DFT results

| Compound | System | Theory | Remark | log10 of the elementary-step rate constant in s⁻¹ from the adsorbed state at T = 25 °C | log10 of the elementary-step rate constant in s⁻¹ from the adsorbed state at T = 250 °C | log10 of the elementary-step rate constant in s⁻¹ from the adsorbed state at T = 600 °C |
|---|---|---|---|---|---|---|
| α-cristobalite SiO2(101) with 4.9 single silanols per nm² | etch step (*O)3Si(CH3) + H2O(g) → (*O)2Si(CH3)(OH) + *OH (H2O breaking the Si-O back bond), 1.63 nm² cell | transition-state theory on RPBE//r2SCAN+rVV10 | r2SCAN+rVV10 missed its lab check on barriers | -24.3 | -8.6 | -0.2 |